Calculated properties

crystal & symmetry & functional & result \\
\hline
In6TeS5 & Cm & r2SCAN+D3(BJ) & hole conductivity effective mass (directional harmonic mean) 0.331 mₑ; highest phonon frequency at q = 0 for the cell used in the calculation 305.1 cm-1; E_mix (ref. InTe and InS, both R-3m) 12.64 meV/atom \\
HfNb2TiC4 & #10 & PET-OMat-S (machine-learned potential) & bulk modulus B0 261 GPa \\